Computed values

rev-vdW-DF2 gives the band of the Si-O stretch of OH bonded to Si (mixed with the motion of the slab's own bonds; the higher in wavenumber of 2 such; one mode per cell) at the reacting site after the step Ge-O-H* + HfCl4 → Ge-O-HfCl3* + HCl (earlier: GeCl4 binds at O-H and loses Cl as HCl, then H2O replaces the grafted group's Cl with OH, releasing HCl (three times)) on hydroxylated α-cristobalite SiO$_{2}$(101) (single silanols, 4.9 OH/nm²) (1.6 nm² supercell) (remark: such values missed their lab check in r2SCAN+rVV10; the product may have lower forms) a wave number (harmonic) of 954 cm-1.
optB88-vdW//rev-vdW-DF2 gives Cl loss from SiHCl$_{3}$* to give SiHCl$_{2}$* and Cl* on the Si-terminated (111) facet of CoSi$_{2}$ already carrying 16.1 Si adatoms per nm² (1.12 nm² surface supercell) (remark: not checked against measurements) an energy change of the surface reaction, each species adsorbed on its own of -0.84 eV.